r2SCAN+rVV10 gives MoO2Cl2·H2O (Pmn21, #31) a H quadrupolar coupling constant C_Q (absolute value) of 0.276 MHz, a highest zero-field quadrupole resonance frequency of the H nuclei of 0.216 MHz, a chlorine electric field gradient (V_zz) of 14.3 ×10²¹ V/m², an EFG asymmetry parameter η at the Cl site of 0.16, a Cl quadrupolar coupling constant C_Q (absolute value) of 28.3 MHz and a highest zero-field quadrupole resonance frequency of the Cl nuclei of 14.2 MHz.
r2SCAN+rVV10 gives Ba6PtSb2N (P21/c, #14) a N quadrupolar coupling constant C_Q (absolute value) of 0.368 MHz and a highest zero-field quadrupole resonance frequency of the N nuclei of 0.327 MHz.
DFT (r2SCAN) predicts that Zn12InAl6 (R-3m) has an Al quadrupolar coupling constant C_Q (absolute value) of 2.29 MHz and a highest zero-field quadrupole resonance frequency of the Al nuclei of 0.616 MHz.
DFT (r2SCAN) gives La3Mg2Ga (Cmmm) a Ga quadrupolar coupling constant C_Q (absolute value) of 5.35 MHz and a highest zero-field quadrupole resonance frequency of the Ga nuclei of 2.84 MHz.
DFT (r2SCAN) gives ScCuSi (Pnma, #62) a Cu quadrupolar coupling constant C_Q (absolute value) of 7.35 MHz, a highest zero-field quadrupole resonance frequency of the Cu nuclei of 4.07 MHz, a silicon electric field gradient (V_zz) of 2.52 ×10²¹ V/m² and an EFG asymmetry parameter η at the Si site of 0.20.
r2SCAN+U+rVV10 gives Bi2MnBr8 (C2/m, #12) a Mn quadrupolar coupling constant C_Q (absolute value) of 11.4 MHz and a highest zero-field quadrupole resonance frequency of the Mn nuclei of 3.29 MHz.
DFT (r2SCAN) predicts that La2BC2 (C2/m, #12) has a B quadrupolar coupling constant C_Q (absolute value) of 3.00 MHz, a highest zero-field quadrupole resonance frequency of the B nuclei of 1.50 MHz, a carbon electric field gradient (V_zz) of -1.74 ×10²¹ V/m² and an EFG asymmetry parameter η at the C site of 0.23.
DFT (r2SCAN) predicts that La2CuAsS5 (Cmc21, #36) has an As quadrupolar coupling constant C_Q (absolute value) of 32.1 MHz and a highest zero-field quadrupole resonance frequency of the As nuclei of 17.1 MHz.
DFT (r2SCAN) predicts that Rh5Zn2InB2 (P4/mbm, #127) has an In quadrupolar coupling constant C_Q (absolute value) of 30.2 MHz, a highest zero-field quadrupole resonance frequency of the In nuclei of 5.03 MHz, a boron electric field gradient (V_zz) of 0.52 ×10²¹ V/m², an EFG asymmetry parameter η at the B site of 0.37, a B quadrupolar coupling constant C_Q (absolute value) of 0.514 MHz and a highest zero-field quadrupole resonance frequency of the B nuclei of 0.263 MHz.
DFT (r2SCAN) predicts that Ni4Pd4Cu5 (I4/m, #87) has a Pd quadrupolar coupling constant C_Q (absolute value) of 38.8 MHz and a highest zero-field quadrupole resonance frequency of the Pd nuclei of 10.8 MHz.
DFT (r2SCAN) gives CrPt4CuGa2 (P4/mmm, #123) a Cu quadrupolar coupling constant C_Q (absolute value) of 9.63 MHz and a highest zero-field quadrupole resonance frequency of the Cu nuclei of 4.85 MHz.
DFT (r2SCAN) predicts that Ba2PdGe6 (P-3m1, #164) has a Pd quadrupolar coupling constant C_Q (absolute value) of 148 MHz, a highest zero-field quadrupole resonance frequency of the Pd nuclei of 44.5 MHz, a germanium electric field gradient (V_zz) of -8.36 ×10²¹ V/m², an EFG asymmetry parameter η at the Ge site of 0.35, a Ge quadrupolar coupling constant C_Q (absolute value) of 39.6 MHz and a highest zero-field quadrupole resonance frequency of the Ge nuclei of 6.54 MHz.